First-principles data

According to LAK on r2SCAN geometries, an O atom (bonded to 1 In and 2 Ga at 1.86 to 2.24 Å) in low-density a-InGaZnO4 (ρ = 5.24 g/cm³) (sample 2, generated by quenching, no defect introduced) (remark: such values missed their lab check; a learned potential made the glass) has a ¹⁷O quadrupolar coupling constant C_Q of 3.78 MHz.

At the scalar-relativistic PBE0 level, an isolated neutral N–Zr atom pair (head-on approach along the lowest potential curve found, at the stated c.m. energy) (remark: not checked against measurements) shows a closest-approach distance at 1 eV of 1.286 Å, a closest-approach distance at 3 eV of 1.250 Å, a closest-approach distance at 10 eV of 1.159 Å, a closest-approach distance at 30 eV of 1.020 Å, a closest-approach distance at 100 eV of 0.825 Å and a closest-approach distance at 300 eV of 0.626 Å.

According to optB88-vdW//rev-vdW-DF2, adsorbed CCHCO on Ir(111) (remark: the same calculation in rev-vdW-DF2 missed its lab check) has a formation energy w.r.t. CH4(g) + H2O(g) + H2(g) of 3.55 eV.

At the r2SCAN+rVV10 level, the reaction O-HfBr3* + H2O + H2O → O-HfBr2(OH)* + HBr + H2O (co-reactant's ligand exchange; following O-H* + HfBr4 → O-HfBr3* + HBr; the grafted Hf is bonded to one O and one OH of the surface) on SiO2(101) surface (α-cristobalite) bearing 4.9 OH/nm² as single silanols (periodic surface cell, 1.63 nm²) shows a r(Hf-O), bond formed, in the product geometry of 1.98 Å.

According to r2SCAN+rVV10, the reaction Si-N + HCl → Si-Cl + H-N of one molecule with one Si-N bond in amorphous SiCN:H dielectric whose H atomic fraction is 39% (represented by Si36N22C28H54) (at one 1.77 Å bond picked for a low transition state, with the attacked Si bonded to 1 H, 1 N and 2 C, and the leaving N to 1 H and 2 Si at angles of 114° and 121° to the bond, in the product) (remark: the glass is a bond-switching model) has an atoms-in-molecules (AIM) charge on the Si undergoing attack of 2.75 e, a q_Bader(leaving N) of -1.61 e, a partial charge (Bader) on the molecule's Cl of -0.77 e and a Bader charge on the transferred H atom of 0.41 e.

According to PBE0-D3(BJ)//ωB97X-D3(BJ), the gas-phase dissociative ionization e⁻ + TiCl3(NEt2) → TiCl2(NEt2)⁺ (rearranged) + Cl + 2 e⁻ (remark: not checked against measurements) has a 0 K thermochemical threshold energy of 11.35 eV.

According to a collision-limit estimate on PBE0-D3(BJ), the gas-phase reaction Mo(NtBu)2(OiPr)2 → Mo(NtBu)2(OiPr) + OiPr (remark: not checked against measurements) has a log10 k_∞ (s⁻¹), upper bound, 200 °C of -20.7, a log10 k_∞ (s⁻¹), upper bound, 300 °C of -13.4 and a log10 k_∞ (s⁻¹), upper bound, 400 °C of -8.2.

At the optB88-vdW on rev-vdW-DF2 geometries level, an ordered monolayer of the carboxylic acid C13H23F3O2 (R-COOH → RCOO* + ½ H2, R = 12,12,12-trifluorododecyl) on bare Ru(0001) (3.17 molecules per nm², 1 per cell) (remark: not checked against measurements; noisy by about 0.05 eV) shows a substrate work function before coating of 5.32 eV.

According to HSE06, In on Mo's site in 2H-MoS2 (P63/mmc) (with the pure elements as reservoirs) (remark: a hybrid suits this metal reservoir poorly; not checked against measurements) has an energy of formation for net charge -2 with the electron chemical potential at the VBM of 6.92 eV.

At the transition-state theory on rev-vdW-DF2//r2SCAN+rVV10 level, the reaction OH* + Hacac → acac* + H2O (Hacac = acetylacetone (enol)) on wurtzite CoO(0001) with 5.7 bridging OH per nm² (a model of cobalt's native oxide) (1.40 nm² cell, gas at 10 Pa) (remark: this method missed its lab check on sticking probabilities; this method nearly closes the oxide's gap) shows a log10 of the net rate per site in s⁻¹ at 150 °C, for this reaction in the absence of competing ones of 3.1, a log10 of the net rate per site in s⁻¹ at 250 °C, for this reaction in the absence of competing ones of 2.3, a log10 of the net rate per site in s⁻¹ at 350 °C, for this reaction in the absence of competing ones of 1.9 and a log10 of the net rate per site in s⁻¹ at 450 °C, for this reaction in the absence of competing ones of 1.5.

According to LAK on r2SCAN geometries, an O atom (bonded to 2 Ga and 1 Zn; 2.70 Å from the defect) at an O vacancy holding one H (charge -1; as H on metal; the missing O was bonded to 3 Ga; nearest metals Ga at 1.6 Å, Ga at 1.8 Å, Ga at 2.1 Å, Ga at 3.4 Å and Ga at 3.6 Å) in amorphous multicomponent oxide with In, Ga and Zn cations in a mole ratio of 1:3:2 (remark: such values missed their lab check; a learned potential made the glass; metals trap two of the electrons, and in HSE06 such forms are almost never as stable as charge +1) has a ¹⁷O quadrupolar coupling constant C_Q of 4.67 MHz.

At the PBE0-D3(BJ)/SMD//B3LYP-D4 level, the aqueous cleavage of the Si-N bond of Si(NH2)3-NHBH2 (a cluster model of SiBN) by H3PO4 (3 further explicit waters, etchant at 1 mol/L, associative path) (remark: this method missed its lab check; probably overstates the barrier, as another protonated group would leave first; ωB97M-V's Si-N barriers are far below those from measured etch rates) shows a Gibbs free energy barrier at 25 °C (largest rise from the reactants or any preceding minimum) of 98.8 kJ/mol and a base-10 logarithm of the per-bond Eyring rate in s⁻¹ at 25 °C and an etchant concentration of 1 mol L⁻¹ of -4.5.

According to rev-vdW-DF2, Si-terminated NiSi2(111) with an adlayer of N atoms (cell cross-section 1.15 nm^2) (remark: not checked against measurements; the surface itself rearranges; at best metastable in rev-vdW-DF2; lies above a mixture of thinner and denser layers in rev-vdW-DF2; may be far too high, as forms that rebuild the surface were set aside) has an average formation energy per adsorbate at a coverage of 5.2 nm⁻², relative to gas-phase N2 of 0.17 eV.

According to harmonic transition-state theory on rev-vdW-DF2, N2H4* → 2 NH2* on Br-precovered Mo(110) (6.2 Br/nm²) (cell cross-section 1.12 nm^2) (remark: this method missed its lab check on clean surfaces' barriers) has a log10(k_f/s⁻¹) at 200 °C of 8.5, a log10(k_f/s⁻¹) at 300 °C of 9.3, a log10(k_f/s⁻¹) at 400 °C of 10.0 and a log10 of the backward rate constant in site⁻¹ s⁻¹ at 300 °C and unit coverages of -13.7.

According to LDA, wurtzite GaN doped with 25% Sc on the cation sites (-2% biaxially strained (0001) film, disorder represented by a single Ga36Sc12N48 SQS, concerted polarization flip through the flat-layered hexagonal structure) (remark: the same calculation in r2SCAN+rVV10 missed its lab check; real films switch at far lower fields) has a theoretical intrinsic coercivity from the steepest slope of the polarization-reversal path, forward of 37.9 MV/cm and an ideal coercive field from the steepest point of the switching energy profile, backward of 38.8 MV/cm.

According to r2SCAN+rVV10, one Pt adatom on free-standing graphene with a ring vacancy, i.e. six atoms of one hexagon missing (as adsorbed) (remark: this method missed its lab check) has an out-of-plane distance from the center plane of the sheet of 0.00 Å.

At the ωB97M-V//ωB97X-D3(BJ) level, gaseous Ta(iPr)F4 (name: tetrafluoro(isopropyl)tantalum) shows a Ta 5d character of the added electron's orbital in the geometry-optimised anion of 68 %, a F 2p character of the added electron's orbital in the geometry-optimised anion of 11 %, a Ta 6s character of the added electron's orbital in the geometry-optimised anion of 10 %, a fraction of the relaxed anion's excess-electron orbital outside the occupied free-atom shells of 5 % and a √⟨r²⟩ of the excess-electron orbital at the anion's equilibrium structure of 1.6 Å.

According to PBE0-D3(BJ), gaseous Mg(NHtBu)2 has a Mg-N bond distance, center to ligand of 1.898 Å, an IAO partial charge of the central Mg atom of 1.60 e and a q_Bader(Mg), central atom of 1.69 e.

At the RPBE//rev-vdW-DF2 level, loss of one H atom from adsorbed CH3CH2CH2CH2 to the surface, forming CH3CH2CH2CH* and H*, on Si-terminated NbSi2(10-12) (remark: the barrier may be too low, as DFT didn't follow the whole path) shows an activation energy from the adsorbed reactant of 0.94 eV.

According to ωB97M-V//ωB97X-D3(BJ), the gas-phase ligand exchange SiH3N(CH3)2 + AlI3 → SiH3I + Al(N(CH3)2)I2 (remark: not checked against measurements) has a H(products) − H(reactants) at 298 K of 12.6 kJ/mol, a reaction Gibbs free energy (T = 100 °C, p = 1 bar) of 15.9 kJ/mol, a reaction Gibbs free energy (T = 200 °C, p = 1 bar) of 16.7 kJ/mol, a reaction Gibbs free energy (T = 300 °C, p = 1 bar) of 17.5 kJ/mol and a reaction Gibbs free energy (T = 400 °C, p = 1 bar) of 18.2 kJ/mol.

At the RPBE//r2SCAN+rVV10 level, the removal of one surface atom as SiF4(g) on β-Si3N4(10-10) after N → 3 F substitution at 6.0 sites/nm² on the clean surface (1.32 nm^2 surface supercell) (remark: not checked against measurements; a rebuilt layer, which a real surface needn't reach; an upper bound) shows an energy of removal at the most favourable site found, using surface ligands where any are needed of 2.23 eV.

At the r2SCAN+rVV10//rev-vdW-DF2 level, SiI3N(C(CH3)(NCH3))(CH3) adsorbed on Si-terminated MnP-type RhSi(011) (axes b < a < c) (remark: the same calculation in rev-vdW-DF2 missed its lab check; a lower, chelated state may have been missed) shows an energy of adsorption (negative = exothermic) of -1.64 eV and a formation energy relative to CH4(g), NH3(g), SiH4(g), HI(g) and H2(g) of 0.70 eV.

According to PBE0-D3(BJ)/SMD//B3LYP-D4, the aqueous cleavage of the Si-Si bond of SiH2(OH)-SiH2BH3⁻ (a cluster model of boron-doped silicon) by water (3 further explicit waters, in pure water, an alternative to the lowest path found, associative path) (remark: this method missed its lab check) has a Gibbs free energy barrier at 25 °C (largest rise from the reactants or any preceding minimum) of 167.9 kJ/mol.

At the r2SCAN level, interstitial F in amorphous Ga2O3 (at a site where it rests at charge -1 as a fluoride ion, with F bonded to Ga at 1.83 Å, Ga at 2.23 Å, Fermi level at the conduction band minimum, against ½F2) (remark: a learned potential made the glass; not checked against measurements; one site in one model) shows a formation energy at charge -1 of -3.96 eV.

At the r2SCAN on HSE06 geometries level, B incorporated on the Si sublattice (BSi) in sinoite (Si2N2O) (q = +1, S = 1, approximate C1 symmetry) shows a combined contribution of all boron atoms to the net spin magnetisation of -0.03 electrons, a combined contribution of all nitrogen atoms to the net spin magnetisation of 1.83 electrons, a combined contribution of all oxygen atoms to the net spin magnetisation of 0.22 electrons and a combined contribution of all silicon atoms to the net spin magnetisation of -0.02 electrons.

According to HSE06-D3(BJ)//r2SCAN+rVV10, the reaction Hf(NEtMe)4 → Hf(NEtMe)3* + NEtMe* (Hf(NEtMe)4 = tetrakis(ethylmethylamido)hafnium) on bare a-Al2O3 (simulation cell cross-section 1.11 nm²) (remark: r2SCAN+rVV10 missed its lab check on barriers; an unconfirmed saddle; crowded by its periodic images; one patch of a glass that a learned potential made) has a TS energy relative to separated reactants of -3.45 eV.

At the PBEsol on r2SCAN geometries level, the model's 2 O atoms bonded to two Zr in the monoclinic ZrO2(010) in a stack of ZrO2 (monoclinic, (010) orientation) between TiN(001) electrode layers (remark: atoms' shifts narrowly missed their lab check; one small model of the interface; the stack has a lower, rebuilt form; the stack's own moments are left out; the shift's zero is unsure by a few tenths of an eV) shows an average initial-state O 1s core-level shift relative to the mean binding energy 3–5.5 Å from the metal in monoclinic ZrO2(010) of -0.19 eV, a lowest O 1s binding-energy shift in the initial-state approximation, with respect to the average for atoms 3–5.5 Å from the metal in monoclinic ZrO2(010) of -0.22 eV and a maximum initial-state contribution to the O 1s chemical shift with respect to the average over monoclinic ZrO2(010) sites 3 to 5.5 Å from the metal of -0.16 eV.

At the transition-state theory on rev-vdW-DF2//r2SCAN+rVV10 (no better than guessing on published processes) level, the initial uptake of MoCl5 after the inhibitor trimethoxy(propyl)silane (100 Pa; a layer with a one-molecule gap in each cell wherever it stays) on Cu2O(100) (native Cu oxide model, 5.6 bridging OH/nm²) vs. a-SiO2 (4.1 OH/nm²) (precursor partial pressure 10 Pa) (remark: this method missed its lab check on sticking probabilities; first steps on ideal surfaces, not a film's selectivity; one patch of a glass that a learned potential made; the slab has a lower form; this approach missed its lab check on selectivity; uptake on SiO2 may be too low; uptake on oxidised Cu may be too high) shows a log10(rate on oxidised Cu / rate on SiO2) at 250 °C of 2.0, a log10(rate on oxidised Cu / rate on SiO2) at 400 °C of 2.5 and a log10(rate on oxidised Cu / rate on SiO2) at 550 °C of 2.8.

According to PBE0-D3(BJ)//ωB97X-D3(BJ), the gas-phase reaction Ti(N(CH3)2)4 + Si(OH)(NH2)3 → Ti(OSi(NH2)3)(N(CH3)2)3 + HN(CH3)2 (second reactant: a molecular model of a silanol on nitride; surface modeled: silicon nitride) (remark: not checked against measurements) has a H(products) − H(reactants) at 298 K of -82.1 kJ/mol.

According to r2SCAN-D4//ωB97X-D3(BJ), the gas-phase ion-pair formation e⁻ + ReO2Cl → ReO2⁺ + Cl⁻ + e⁻ (remark: not checked against measurements; a ground state's spin is unsure) has a 0 K thermochemical threshold energy of 10.41 eV.

According to transition-state theory on rev-vdW-DF2//r2SCAN+rVV10, HfCl4 adsorbed on a full inhibitor layer of methanethiol (bound by MeSH → CH3S* + ½ H2; 6.1 per nm²) on bare Cu(111) (1.48 nm² cell) (remark: not checked against measurements; the inhibitors move aside, over an unknown barrier; with estimated vibrations) has an Arrhenius activation energy of molecular desorption at 250 °C of 0.66 eV, a log10 k_des (k_des in s⁻¹) for desorption of the intact molecule at 150 °C of 9.0, a log10 k_des (k_des in s⁻¹) for desorption of the intact molecule at 250 °C of 10.5 and a log10 k_des (k_des in s⁻¹) for desorption of the intact molecule at 350 °C of 11.5.

At the HSE06 ΔSCF on r2SCAN geometries level, Cl on As's site in zinc-blende GaAs (F-43m) (charge +2, atom: As with 4 Ga at 2.41 to 2.48 Å, 4.1 Å from the defect) (remark: such values missed their lab check; one k-point can split like atoms by about 0.3 eV) shows an E_B(As 3d) − E_B(As 3d, perfect crystal) of 0.55 eV.